First-principles data

compound	space group	functional	result
calcium lead titanium oxide CaPbTi2O6	P4mm, No. 99	r2SCAN	D_calc 5.92 g/cm³; energy relative to competing phases 33 meV/atom; E_coh 6.09 eV/atom
lithium iron vanadium oxide LiFe3V2O8	C2/m, No. 12	r²SCAN+U	D_calc 4.64 g/cm³; energy relative to competing phases 3 meV/atom